{"compound": "Si: silicon with 1 O and 1 H added, and 1 Si removed, in charge state −1, structure e6172f", "method": "PBEsol", "energy from the start [eV]": -0.67}